Calculated properties

TiNbCN (space group P4/mmm) was studied in r2SCAN, where its E_form equals -1.28 eV per atom.
LaGeSi (space group I-4m2) was studied in LDA, where its E_form equals -0.72 eV per atom.